Computed values

a mean-field microkinetic model on r2SCAN+rVV10//rev-vdW-DF2 (worse than guessing on published processes) predicts that thermal ALD of Rh on Rh(211) from Rh(hfac)(CO)2, then HCOOH (doses: 10 Pa for 2 s then 100 Pa for 10 s, with 5 s purges, hfac: hexafluoroacetylacetonate) (remark: this model missed its lab check; every site acts as a step edge in the model; the precursor already loosens a ligand as it lands; the model has no sink for the precursor's carbon, so any that stays limits growth; no sign that the precursor is stable; the slab's lower magnetic state isn't used) has an ALD window upper limit (scan range 50–400 °C) of 400 °C.
a mean-field microkinetic model on optB88-vdW//rev-vdW-DF2 (worse than guessing on published processes) gives thermal ALD of Ru on Ru(0001) from Ru(hfac)2(CO)2, then O3, then H2 (doses: 10 Pa for 2 s then 100 Pa for 10 s then 100 Pa for 10 s, with 5 s purges, hfac: hexafluoroacetylacetonate) (remark: this model missed its lab check; the model has no sink for the precursor's carbon, so any that stays limits growth; no sign that the precursor is stable) an ALD window upper limit (scan range 50–400 °C) of 400 °C.
a mean-field microkinetic model on rev-vdW-DF2 (worse than guessing on published processes) gives thermal ALD of Co on Co(0001) from CoCp2 and N<sub>2</sub>O (doses: 10 Pa for 2 s then 100 Pa for 10 s, with 5 s purges) (remark: this model missed its lab check; may miss an oxide, with no Hubbard U; the model has no sink for the precursor's carbon, so any that stays limits growth; no sign that the precursor is stable; saturation is unsure, as dense layers rebuild the surface; rests on which adsorbates are assumed to crowd each other; the precursor may go on decomposing, so the real window may end far lower; the film may be impure) an ALD window upper limit (scan range 50–400 °C) of 400 °C.
a mean-field microkinetic model on optB88-vdW//rev-vdW-DF2 (worse than guessing on published processes) gives thermal ALD of Pt on Pt(111) from Pt(MeCp)(CH3)3, then O3, then H2 (doses: 10 Pa for 2 s then 100 Pa for 10 s then 100 Pa for 10 s, with 5 s purges) (remark: this model missed its lab check; the model has no sink for the precursor's carbon, so any that stays limits growth; no sign that the precursor is stable) an ALD window upper limit (scan range 50–400 °C) of 400 °C.
a mean-field microkinetic model on optB88-vdW//rev-vdW-DF2 (worse than guessing on published processes) predicts that thermal ALD of Ni on Ni(111) from Ni(tmeda)Cl2, then HCHO (doses: 10 Pa for 2 s then 100 Pa for 10 s, with 5 s purges, tmeda: tetramethylethylenediamine) (remark: this model missed its lab check; the model has no sink for the precursor's carbon, so any that stays limits growth; no sign that the precursor is stable) has an ALD window upper limit (scan range 50–400 °C) of 400 °C.